Computed values

CoFe$_{6}$Ni [P4/mmm, no. 123] | HSE06 (remark: doubtful: it includes the strain energy of another functional's geometry) | E$_{mix}$ (ref. Fe$_{3}$Co and Fe$_{3}$Ni, both Fm-3m): -14.76 meV per atom